DFT results

Task: estimate the HSE result for Zr on the La site next to N on the O site (Zr_La–N_O) in hexagonal La2O3 in No. 164 (charge +1, spin 1/2, on the O site with 6 La at a mean 2.73 Å, about C1 symmetry, nucleus: La with 7 O at 2.35 to 2.79 Å, 4.85 Å from the atom with the most spin) (remark: this charge is never the stable one; the isotropic part lacks core polarization).
Answer: A_iso(¹³⁹La) 9.49 MHz and ¹³⁹La dipolar hyperfine term A_dip (A∥ = A_iso + 2A_dip) 1.43 MHz